{"compound": "Hf2WSi2", "space_group": "P4/mbm", "system": "(100) surface, 6.6 Å film", "method": "HSE", "WF [eV]": 4.1}
{"compound": "V5Cr", "space_group": "Cmmm, #65", "system": "(100) slab, 10.4 Å thick film", "method": "HSE", "WF [eV]": 4.8}